- LaAlH6 (space group Fm-3m): PBEsol+SOC (remark: without LO-TO splitting) ω_max(Γ) 1865 1/cm
- CuV2 (space group P2_1/m, No. 11): PET-MAD-S 1.6 (machine-learned potential) (remark: without LO-TO splitting) ω_max(Γ) 275 1/cm
- C3HfNbTa (space group P3m1, No. 156): PET-MAD-S 1.6 (machine-learned potential) (remark: without LO-TO splitting) ω_max(Γ) 629 1/cm
- BeHg2Te4Zn (space group R3m, No. 160), under biaxial strain of +2.4% in the (10-10) plane, other dimensions fixed: GGA-PBEsol (remark: without LO-TO splitting) ω_max(Γ) 435 1/cm
- CdS2Sn (space group C2/m, No. 12), +2.4% (001) biaxial strain: CHGNet 0.3.0 (machine-learned potential) (remark: without LO-TO splitting) ω_max(Γ) 206 1/cm
- Ir3MgZr2 (space group P4/mmm, No. 123): PET-OMAD-S (machine-learned potential) (remark: without LO-TO splitting) ω_max(Γ) 342 1/cm
- As2NbSi2Ta (space group P4mm, No. 99): PET-OMat-S (machine-learned potential) (remark: without LO-TO splitting) ω_max(Γ) 396 1/cm
- Ga4NP2Sb (space group R3m), on the lattice of Ga4NP2As: SevenNet-l3i5 (machine-learned potential) (remark: without LO-TO splitting) ω_max(Γ) 473 1/cm
- H4PtSr2 (space group I4/mmm, No. 139), -2% (001) biaxial strain: GGA-PBEsol (remark: without LO-TO splitting) ω_max(Γ) 1990 1/cm
- HfIr2Sc (space group P4/mmm, No. 123): GGA-PBEsol (remark: without LO-TO splitting) ω_max(Γ) 276 1/cm
- AgAl3 (space group Pmmm), on the lattice of NiAl3: LDA (remark: without LO-TO splitting) ω_max(Γ) 423 1/cm
- PdPt3Si2 (space group C222, No. 21): HSE (remark: without LO-TO splitting) ω_max(Γ) 385 1/cm
- Hf4RhIn (space group P4/mmm): GGA-PBEsol (remark: without LO-TO splitting) ω_max(Γ) 168 1/cm
- AlInZr2 (space group P4/mmm, No. 123), +1% (100) biaxial strain: PET-MAD-S 1.6 (machine-learned potential) (remark: without LO-TO splitting) ω_max(Γ) 304 1/cm
- SSc2 (space group P6_3mc, No. 186): MACE-MPA-0 (machine-learned potential) (remark: without LO-TO splitting) ω_max(Γ) 313 1/cm
- Cd3MgSe2Te2 (space group P3m1, No. 156): GGA-PBEsol (remark: without LO-TO splitting) ω_max(Γ) 270 1/cm